Simulation summary

| Crystal | Space group | Method | Result |
|---|---|---|---|
| Mg4Ir3Cu | I4/mmm | r²SCAN | mean Bader charge on magnesium atoms 1.61 e; mean Bader charge on iridium atoms -1.91 e; mean Bader charge on copper atoms -0.68 e |
| MnRh$_{5}$In$_{4}$ | P4/mmm, No. 123 | r²SCAN | mean Bader charge on manganese atoms 0.84 e; mean Bader charge on rhodium atoms -0.72 e; mean Bader charge on indium atoms 0.68 e |
| Mg$_{4}$Sn | Imma, No. 74 | r²SCAN | mean Bader charge on magnesium atoms 0.75 e; mean Bader charge on tin atoms -3.01 e |
| andradite (Ca$_{3}$Fe$_{2}$Si$_{3}$O$_{12}$) | - | r2SCAN+U | mean Bader charge on calcium atoms 1.61 e; mean Bader charge on iron atoms 2.00 e; mean Bader charge on silicon atoms 3.30 e; mean Bader charge on oxygen atoms -1.56 e |
| Mn3V2O8 | Cmce | r2SCAN+U | mean Bader charge on manganese atoms 1.61 e; mean Bader charge on vanadium atoms 2.27 e; mean Bader charge on oxygen atoms -1.17 e |
| Zr$_{3}$Ni$_{2}$Zn$_{3}$ | P$\bar{6}$2m, No. 189 | r²SCAN | mean Bader charge on zirconium atoms 1.48 e; mean Bader charge on nickel atoms -1.34 e; mean Bader charge on zinc atoms -0.58 e |
| RuS$_{3}$Cl$_{8}$ | P$\bar{1}$, No. 2 | r2SCAN+rVV10 | mean Bader charge on ruthenium atoms 0.86 e; mean Bader charge on sulfur atoms 0.44 e; mean Bader charge on chlorine atoms -0.27 e |
| CuGaCrO$_{4}$ | P4$_{1}$22, No. 91 | r2SCAN+U | mean Bader charge on copper atoms 1.21 e; mean Bader charge on gallium atoms 1.98 e; mean Bader charge on chromium atoms 1.87 e; mean Bader charge on oxygen atoms -1.27 e |
| SrIn2Bi | P4/mmm | r2SCAN+rVV10 | mean Bader charge on strontium atoms 1.30 e; mean Bader charge on indium atoms -0.21 e; mean Bader charge on bismuth atoms -0.88 e |
| Ca$_{3}$Ag$_{8}$Sn | R3m, No. 160 | r²SCAN | mean Bader charge on calcium atoms 1.38 e; mean Bader charge on silver atoms -0.46 e; mean Bader charge on tin atoms -0.43 e |
| CrMn$_{6}$Ge$_{6}$ | P6/mmm, No. 191 | r²SCAN | mean Bader charge on chromium atoms 0.85 e; mean Bader charge on manganese atoms 0.30 e; mean Bader charge on germanium atoms -0.44 e |
| C$_{26}$H$_{16}$F$_{8}$P$_{2}$ | P$\bar{1}$, No. 2 | r2SCAN+rVV10 | mean Bader charge on carbon atoms 0.03 e; mean Bader charge on hydrogen atoms 0.08 e; mean Bader charge on phosphorus atoms 1.72 e; mean Bader charge on fluorine atoms -0.69 e |
| YNiRuSi2 | I-4m2 | r²SCAN | mean Bader charge on yttrium atoms 1.74 e; mean Bader charge on nickel atoms -0.45 e; mean Bader charge on ruthenium atoms -1.29 e; mean Bader charge on silicon atoms 0.00 e |
| UPuO$_{4}$ | R$\bar{3}$m, No. 166 | r2SCAN+U | mean Bader charge on uranium atoms 2.84 e; mean Bader charge on plutonium atoms 2.21 e; mean Bader charge on oxygen atoms -1.26 e |
| Ho$_{2}$Pd$_{2}$Pb | P4/mbm, No. 127 | r²SCAN | mean Bader charge on holmium atoms 1.59 e; mean Bader charge on palladium atoms -1.26 e; mean Bader charge on lead atoms -0.65 e |
| Y$_{2}$I$_{2}$Cl | C2/m, No. 12 | r2SCAN+rVV10 | mean Bader charge on yttrium atoms 1.14 e; mean Bader charge on iodine atoms -0.73 e; mean Bader charge on chlorine atoms -0.82 e |
| Ba6Pt2Zn | P-31m | r²SCAN | mean Bader charge on barium atoms 0.92 e; mean Bader charge on platinum atoms -1.88 e; mean Bader charge on zinc atoms -1.75 e |
| RbNaNpF$_{6}$ | P$\bar{3}$1c, No. 163 | r2SCAN+U | mean Bader charge on rubidium atoms 0.93 e; mean Bader charge on sodium atoms 0.91 e; mean Bader charge on neptunium atoms 2.77 e; mean Bader charge on fluorine atoms -0.77 e |
| Ta$_{2}$Sb$_{5}$S$_{12}$ | C2/m, No. 12 | r2SCAN+rVV10 | mean Bader charge on tantalum atoms 2.10 e; mean Bader charge on antimony atoms 1.31 e; mean Bader charge on sulfur atoms -0.89 e |
| Ca3Sc2ZrAs6 | C2/m | r²SCAN | mean Bader charge on calcium atoms 1.42 e; mean Bader charge on scandium atoms 1.68 e; mean Bader charge on zirconium atoms 1.83 e; mean Bader charge on arsenic atoms -1.57 e |
| Th$_{2}$Fe$_{17}$H$_{3}$ | R$\bar{3}$m, No. 166 | r²SCAN | mean Bader charge on thorium atoms 1.72 e; mean Bader charge on iron atoms -0.11 e; mean Bader charge on hydrogen atoms -0.52 e |
| Ca$_{3}$Fe$_{4}$Si$_{4}$ | I$\bar{4}$3m, No. 217 | r²SCAN | mean Bader charge on calcium atoms 1.37 e; mean Bader charge on iron atoms -0.10 e; mean Bader charge on silicon atoms -0.93 e |
| gold diantimonide (AuSb$_{2}$) | Cmcm, No. 63 | r2SCAN+rVV10 | mean Bader charge on gold atoms -0.65 e; mean Bader charge on antimony atoms 0.33 e |
| Sc$_{4}$TeSe$_{2}$ | Cmcm, No. 63 | r²SCAN | mean Bader charge on scandium atoms 1.30 e; mean Bader charge on tellurium atoms -1.72 e; mean Bader charge on selenium atoms -1.74 e |
| TaNb$_{2}$Zn | P4mm, No. 99 | r²SCAN | mean Bader charge on tantalum atoms 0.26 e; mean Bader charge on niobium atoms 0.21 e; mean Bader charge on zinc atoms -0.69 e |
| Rh$_{3}$Cu$_{5}$ | Cmmm, No. 65 | r²SCAN | mean Bader charge on rhodium atoms -0.25 e; mean Bader charge on copper atoms 0.15 e |
| Ba$_{4}$Bi$_{3}$ScO$_{12}$ | Im$\bar{3}$m, No. 229 | r²SCAN | mean Bader charge on barium atoms 1.60 e; mean Bader charge on bismuth atoms 2.36 e; mean Bader charge on scandium atoms 2.10 e; mean Bader charge on oxygen atoms -1.30 e |
| monoclinic tungstic oxide | P2$_{1}$/c, No. 14 | r²SCAN | mean Bader charge on tungsten atoms 3.18 e; mean Bader charge on oxygen atoms -1.06 e |
| LiAcUO$_{5}$ | C2/c, No. 15 | r²SCAN | mean Bader charge on lithium atoms 0.90 e; mean Bader charge on actinium atoms 2.34 e; mean Bader charge on uranium atoms 2.96 e; mean Bader charge on oxygen atoms -1.24 e |
| LaRhPdGe$_{2}$ | P4/nmm, No. 129 | r²SCAN | mean Bader charge on lanthanum atoms 1.61 e; mean Bader charge on rhodium atoms -0.65 e; mean Bader charge on palladium atoms -0.89 e; mean Bader charge on germanium atoms -0.04 e |
| CuZnSe$_{2}$ | R3m, No. 160 | r²SCAN | mean Bader charge on copper atoms 0.51 e; mean Bader charge on zinc atoms 0.80 e; mean Bader charge on selenium atoms -0.66 e |
| VRhAs | Pnma | r²SCAN | mean Bader charge on vanadium atoms 1.15 e; mean Bader charge on rhodium atoms -0.58 e; mean Bader charge on arsenic atoms -0.57 e |